First-principles data

Hf$_{0.5}$Zr$_{0.5}$O$_2$ in space group Pca2₁ (No. 29), (101) film at +2% biaxial strain, one quasi-random Hf16Zr16O64 cell, uniform polarization reversal with the polar and spacer layers swapping roles | r²SCAN+rVV10 (remark: not checked against measurements; another path to the same state is lower) | barrier height for polarization switching 82.2 meV per formula unit
polar orthorhombic (Pca21) HfO2 with In on 6.25% of the cation sites and compensating vacancies on 1.56% of the O sites, (001) film at -2% biaxial strain, one quasi-random Hf30In2O63 cell, uniform polarization reversal with oxygen crossing the cation planes, through Pbcm | HSE06 on r²SCAN+rVV10 geometries (remark: not checked against measurements) | barrier height for polarization switching 178.3 meV per formula unit
FE-phase HfO$_2$ (Pca21) with [Sr] = 6.25% of cation sites, compensating [V_O] = 3.12% of O sites and the dopants filling consecutive cation c-planes one by one, stress-free, Hf30Sr2O62 cell, uniform polarization reversal with oxygen crossing the cation planes, through Pbcm | HSE06 on r²SCAN+rVV10 geometries (remark: not checked against measurements) | barrier height for polarization switching 183.6 meV per formula unit
arsenic-substituted Al$_{0.75}$Sc$_{0.25}$N in the wurtzite structure at an anion-site concentration of 8.33%, stress-free, one quasi-random Al36Sc12N44As4 cell, uniform polarization reversal through the layered hexagonal structure | r2SCAN meta-GGA (remark: not checked against measurements) | barrier height for polarization switching 242.9 meV per formula unit | energy offset of the reversed-polarization state from the starting state, without dopant migration 35.6 meV per formula unit | spontaneous polarisation along c, taken as half the switched charge 104.5 μC/cm²
wurtzite ZnO with 8.33% Be on the cation sublattice, (0001) film at +1% biaxial strain, one quasi-random Zn44Be4O48 cell, uniform polarization reversal through the layered hexagonal structure | r²SCAN+rVV10 (remark: not checked against measurements) | barrier height for polarization switching 202.1 meV per formula unit | energy offset of the reversed-polarization state from the starting state, without dopant migration 0.0 meV per formula unit | spontaneous polarisation along c, taken as half the switched charge 83.6 μC/cm²
Hf$_{0.5}$Zr$_{0.5}$O$_2$ (polar orthorhombic Pca2₁) doped with Sr on 3.12% of the cation sublattice and charge-balanced by vacancies on 1.56% of O sites, (001) film at -3% biaxial strain, one quasi-random Zr16Hf15SrO63 cell, uniform polarization reversal through the tetragonal structure | r²SCAN+rVV10 (remark: not checked against measurements) | barrier height for polarization switching 59.3 meV per formula unit | energy offset of the reversed-polarization state from the starting state, without dopant migration 39.7 meV per formula unit | spontaneous polarisation along c, taken as half the switched charge 56.1 μC/cm²
zirconium-doped wurtzite Al$_{0.75}$Sc$_{0.25}$N (6.25% of the cation sites) with 2.08% compensating cation vacancies, (0001) film at +1% biaxial strain, one quasi-random Al32Sc12Zr3N48 cell, uniform polarization reversal through the layered hexagonal structure | r2SCAN meta-GGA (remark: not checked against measurements) | barrier height for polarization switching 159.7 meV per formula unit | energy offset of the reversed-polarization state from the starting state, without dopant migration 8.8 meV per formula unit | spontaneous polarisation along c, taken as half the switched charge 95.7 μC/cm²
polar orthorhombic (Pca21) HfO2 with La on 3.12% of the cation sites and H on 1.56% of the anion sites, stress-free, one quasi-random Hf31LaO63H cell, lowest unconstrained path found for polarization reversal in 32 formula units | DFT (PBEsol) (remark: not checked against measurements) | barrier height for polarization switching 59.1 meV per formula unit
Hf$_{0.75}$Zr$_{0.25}$O$_2$ (polar orthorhombic Pca2₁) doped with La on 6.25% of the cation sublattice and charge-balanced by vacancies on 1.56% of O sites, stress-free, one quasi-random Hf23Zr7La2O63 cell, lowest unconstrained path found for polarization reversal in 32 formula units | DFT (PBEsol) (remark: not checked against measurements) | barrier height for polarization switching 42.8 meV per formula unit
ZrO$_2$ (polar orthorhombic Pca2₁) doped with In on 6.25% of the cation sublattice and charge-balanced by vacancies on 1.56% of O sites, (111) film at 0% biaxial strain, one quasi-random Zr30In2O63 cell, uniform polarization reversal with the polar and spacer layers swapping roles | r2SCAN meta-GGA (remark: not checked against measurements) | barrier height for polarization switching 34.5 meV per formula unit | energy offset of the reversed-polarization state from the starting state, without dopant migration 9.5 meV per formula unit | spontaneous polarisation along c, taken as half the switched charge 47.7 μC/cm²
Hf$_{0.75}$Zr$_{0.25}$O$_2$ (polar orthorhombic Pca2₁) doped with Mg on 6.25% of the cation sublattice and charge-balanced by vacancies on 3.12% of O sites, stress-free, one quasi-random Hf23Zr7Mg2O62 cell, uniform polarization reversal with the polar and spacer layers swapping roles | r2SCAN meta-GGA (remark: not checked against measurements) | barrier height for polarization switching 58.5 meV per formula unit | energy offset of the reversed-polarization state from the starting state, without dopant migration 36.9 meV per formula unit | spontaneous polarisation along c, taken as half the switched charge 44.1 μC/cm²
wurtzite AlN alloyed with Li and Ta at 4.17% and 4.17% of the cation sites, respectively, stress-free, one quasi-random Al44Li2Ta2N48 cell, lowest unconstrained path found for polarization reversal in 48 formula units | r2SCAN meta-GGA (remark: not checked against measurements) | barrier height for polarization switching 73.8 meV per formula unit
wurtzite GaN with Mg on 8.33% of the cation sites and Ta on 4.17% of the cation sites, stress-free, one quasi-random Ga42Mg4Ta2N48 cell, uniform polarization reversal through the layered hexagonal structure | HSE06 on r²SCAN+rVV10 geometries (remark: not checked against measurements) | barrier height for polarization switching 393.5 meV per formula unit
HfO$_2$ (polar orthorhombic Pca2₁) doped with Gd on 6.25% of the cation sublattice and charge-balanced by vacancies on 1.56% of O sites, (111) film at -2% biaxial strain, one quasi-random Hf30Gd2O63 cell, uniform polarization reversal with the polar and spacer layers swapping roles | r2SCAN meta-GGA (remark: not checked against measurements) | barrier height for polarization switching 59.6 meV per formula unit | energy offset of the reversed-polarization state from the starting state, without dopant migration 19.6 meV per formula unit | spontaneous polarisation along c, taken as half the switched charge 51.2 μC/cm²
wurtzite AlN with C on 2.08% of the anion sites and O on 2.08% of the anion sites, stress-free, Al48CN46O cell, uniform polarization reversal through the layered hexagonal structure | r²SCAN+rVV10 (remark: not checked against measurements) | barrier height for polarization switching 213.9 meV per formula unit | energy offset of the reversed-polarization state from the starting state, without dopant migration 0.0 meV per formula unit | spontaneous polarisation along c, taken as half the switched charge 129.7 μC/cm²
HfO$_2$ (polar orthorhombic Pca2₁) doped with Ba on 6.25% of the cation sublattice and charge-balanced by vacancies on 3.12% of O sites, (111) film at 0% biaxial strain, one quasi-random Hf30Ba2O62 cell, uniform polarization reversal with oxygen crossing the cation planes, through Pbcm | DFT (PBEsol) (remark: not checked against measurements) | barrier height for polarization switching 137.0 meV per formula unit | energy offset of the reversed-polarization state from the starting state, without dopant migration 0.0 meV per formula unit | spontaneous polarisation along c, taken as half the switched charge 61.6 μC/cm²
polar orthorhombic (Pca21) Hf0.75Zr0.25O2 with Mg on 3.12% of the cation sites and compensating vacancies on 1.56% of the O sites, stress-free, one quasi-random Hf23Zr8MgO63 cell, uniform polarization reversal with oxygen crossing the cation planes, through Pbcm | DFT (PBEsol) (remark: not checked against measurements) | barrier height for polarization switching 152.3 meV per formula unit | energy offset of the reversed-polarization state from the starting state, without dopant migration -1.6 meV per formula unit | spontaneous polarisation along c, taken as half the switched charge 66.2 μC/cm²
wurtzite AlN with Li on 8.33% of the cation sites and Hf on 16.7% of the cation sites, stress-free, one quasi-random Al36Hf8Li4N48 cell, uniform polarization reversal through the layered hexagonal structure | HSE06 on r²SCAN+rVV10 geometries (remark: not checked against measurements) | barrier height for polarization switching 101.6 meV per formula unit
wurtzite AlN alloyed with Ca and Zr at 16.7% and 16.7% of the cation sites, respectively, (0001) film at -3% biaxial strain, one quasi-random Al32Ca8Zr8N48 cell, lowest unconstrained path found for polarization reversal in 48 formula units | DFT-LDA (remark: not checked against measurements) | barrier height for polarization switching 40.7 meV per formula unit
polar orthorhombic ZrO$_2$ (No. 29) with 3.12% of the anions replaced by N and 1.56% of the O sites vacant to balance charge, (001) film at -2% biaxial strain, Zr32O61N2 cell, uniform polarization reversal with oxygen crossing the cation planes, through Pbcm | DFT (PBEsol) (remark: not checked against measurements) | barrier height for polarization switching 128.4 meV per formula unit | energy offset of the reversed-polarization state from the starting state, without dopant migration 17.5 meV per formula unit | spontaneous polarisation along c, taken as half the switched charge 65.3 μC/cm²
polar orthorhombic (Pca21) ZrO$_2$ with Al on 6.25% of the cation sites and Ta on 6.25% of the cation sites, (001) film at -2% biaxial strain, one quasi-random Zr28Al2Ta2O64 cell, uniform polarization reversal with the polar and spacer layers swapping roles | DFT (PBEsol) (remark: not checked against measurements) | barrier height for polarization switching 42.6 meV per formula unit | energy offset of the reversed-polarization state from the starting state, without dopant migration 8.9 meV per formula unit | spontaneous polarisation along c, taken as half the switched charge 56.1 μC/cm²
HfO$_2$ (polar orthorhombic Pca2₁) doped with Sc on 12.5% of the cation sublattice and charge-balanced by vacancies on 3.12% of O sites, (111) film at 0% biaxial strain, one quasi-random Hf28Sc4O62 cell, uniform polarization reversal through the tetragonal structure | DFT-LDA (remark: not checked against measurements; the tetragonal structure is distorted) | barrier height for polarization switching 45.0 meV per formula unit | energy offset of the reversed-polarization state from the starting state, without dopant migration 24.6 meV per formula unit | spontaneous polarisation along c, taken as half the switched charge 45.6 μC/cm²
wurtzite Al$_{0.75}$Sc$_{0.25}$N alloyed with Zn and Zr at 2.08% and 2.08% of the cation sites, respectively, stress-free, one quasi-random Al34Sc12ZrZnN48 cell, lowest unconstrained path found for polarization reversal in 48 formula units | DFT-LDA (remark: not checked against measurements) | barrier height for polarization switching 70.1 meV per formula unit
non-centrosymmetric orthorhombic HfO$_2$ (Pca2_1) with a cation-site La fraction of 12.5%, a compensating O-site vacancy fraction of 3.12% and dopant clustering on adjacent sites, stress-free, Hf28La4O62 cell, uniform polarization reversal with oxygen crossing the cation planes, through Pbcm | r2SCAN meta-GGA (remark: not checked against measurements; the polar phase is strongly distorted) | barrier height for polarization switching 238.1 meV per formula unit | energy offset of the reversed-polarization state from the starting state, without dopant migration 0.1 meV per formula unit | spontaneous polarisation along c, taken as half the switched charge 81.0 μC/cm²